Simulation summary

tetragonal AgCuHgGeTe4 [I-4], (103)-oriented surface by r²SCAN => surface energy γ 0.33 J m-2
orthorhombic BeGeN2 [Pna21], (110)-oriented surface by r2SCAN+rVV10 (remark: may be polar) => surface energy γ 2.49 J m-2
trigonal TmGeO [P-3m1], (0001)-oriented surface by r²SCAN (remark: may be polar) => surface energy γ 1.59 J m-2
monoclinic Cu2HgSiSe3S [Cm], (110)-oriented surface by r²SCAN => surface energy γ 0.38 J m-2
rhombohedral W5B4C3 [R3m], (0001)-oriented surface by r²SCAN => surface energy γ 2.57 J m-2
cubic Zr2SiN4 [Fd-3m], (111)-oriented surface by r²SCAN => surface energy γ 1.34 J m-2
monoclinic Ti9Sn4O26 [C2/m], (201)-oriented surface by r²SCAN (remark: may be polar) => surface energy γ 0.85 J m-2
tetragonal PdCu3Be4 [I4/mmm], (116)-oriented surface by r²SCAN => surface energy γ 1.99 J m-2
hexagonal SrHgZn4 [P-6m2], (30-31)-oriented surface by r²SCAN => surface energy γ 0.80 J m-2
IrTe3 [P21/c], (011) surface by r2SCAN+rVV10 => surface energy γ 0.64 J m-2
orthorhombic CsInSb4 [Pnma], (103)-oriented surface by r2SCAN+rVV10 => surface energy γ 0.52 J m-2
GeSiO4 [Cmmm], (010) surface by r²SCAN => surface energy γ 1.38 J m-2